Computed values

When AgTi$_{2}$ (I4/mmm, No. 139) is calculated with SG4, the density of states within about 0.4 eV of the Fermi level is 0.819 states/eV per atom.

When a neutral Ca vacancy in CaY2ZrAs4 (P2/m) (32-atom cell) is calculated with r2SCAN+SOC, the density of states within about 0.4 eV of the Fermi level is 0.274 states/eV per atom.

When Ag substituting for Au in Au2Cu (I4/mmm) (1 in 18) is calculated with PBEsol+D3(BJ)-ATM, the density of states within about 0.4 eV of the Fermi level is 0.275 states/eV per atom.

When a neutral O$_{i}$ center in Fe$_{3}$C (P6$_{3}$22, No. 182) (calculated in a cell of 24 atoms) is calculated with DFT (PBEsol), the density of states within about 0.4 eV of the Fermi level is 0.879 states/eV per atom, the spin polarisation near the Fermi level is -32.31 %, the net spin moment of the cell is 31.12 μB and the largest spin moment on one atom is 1.877 μB.

When a Zr$_{Hf}$ center in AlCuIrHf (F-43m, No. 216) (1/8 substitution) is calculated with DFT (PBEsol), the density of states within about 0.4 eV of the Fermi level is 0.560 states/eV per atom.

When a Sc$_{Ta}$ center (site 1 of 2) in 4Hb-TaSe$_{2}$ (1/16 substitution) is calculated with rVV10 (remark: doubtful: the cells may differ in a second way, such as a distortion that only some of them made, so their differences needn't come from the stated change), the density of states within about 0.4 eV of the Fermi level is 0.556 states/eV per atom.

We ran DFT (PBEsol) on a neutral Ti$_{Fe}$ center in ZnFe$_{4}$Ti (F-43m, No. 216) (calculated in a cell of 24 atoms) (remark: doubtful) and found that its density of states within about 0.4 eV of the Fermi level is 0.836 states/eV per atom, its spin polarisation near the Fermi level is 4.37 %, its net spin moment of the cell is 18.8 μB and its largest spin moment on one atom is 1.620 μB.

When a neutral Va$_{Pt}$ center in PtU$_{2}$C$_{2}$ (I4/mmm, No. 139) (calculated in a cell of 25 atoms) is calculated with DFT (PBEsol), the density of states within about 0.4 eV of the Fermi level is 1.820 states/eV per atom, the spin polarisation near the Fermi level is 54.47 %, the net spin moment of the cell is 12.48 μB and the largest spin moment on one atom is 0.926 μB.

We ran r2SCAN meta-GGA on a Mn$_{Cr}$ center in TaCrC$_{2}$ (R-3m, No. 166) (25% Mn-doped) and found that its density of states within about 0.4 eV of the Fermi level is 0.321 states/eV per atom, its spin polarisation near the Fermi level is 14.87 %, its net spin moment of the cell is 9.205 μB and its largest spin moment on one atom is 2.692 μB.

We ran HSE06 hybrid DFT on CaTaPd6 (P4/mmm) (remark: doubtful) and found that its density of states within about 0.4 eV of the Fermi level is 0.162 states/eV per atom.

When an As$_{Te}$ center (site 3 of 4) in VMo$_{3}$S$_{4}$Te$_{4}$ (Pm, No. 6) (1/8 substitution) is calculated with WC, the density of states within about 0.4 eV of the Fermi level is 0.555 states/eV per atom.

We ran HSE12s on a neutral H$_{i}$ center in Nb$_{3}$N$_{2}$ (R-3c, No. 167) (calculated in a cell of 40 atoms) and found that its density of states within about 0.4 eV of the Fermi level is 0.378 states/eV per atom.

We ran TM on PtIrScMg (P4mm, No. 99) and found that its density of states within about 0.4 eV of the Fermi level is 0.261 states/eV per atom.

We ran DFT (PBEsol) on GaIn$_{3}$P$_{2}$Sb$_{2}$ (R3m, No. 160) and found that its density of states within about 0.4 eV of the Fermi level is 0.050 states/eV per atom.

We ran HLE17 on a neutral Hf$_{Sn}$ center in SnHf$_{4}$AsN$_{2}$ (P-6m2, No. 187) (calculated in a cell of 32 atoms) (remark: doubtful) and found that its density of states within about 0.4 eV of the Fermi level is 0.427 states/eV per atom.

When an As$_{Si}$ center (site 1 of 4) in Fe$_{3}$MnSi$_{8}$ (P4/mmm, No. 123) (12.5% As-doped) is calculated with DFT (PBEsol), the density of states within about 0.4 eV of the Fermi level is 0.433 states/eV per atom, the spin polarisation near the Fermi level is 10.09 %, the net spin moment of the cell is 0.385 μB and the largest spin moment on one atom is 0.357 μB.